Sc2S3 (001) with a PbF2 (110) overlayer was studied in r2SCAN+rVV10, where its work of separation (WoS) equals 1.26 J/m2, its shortest film–substrate distance equals 2.00 Å and its interface dipole Δ equals -0.832 eV.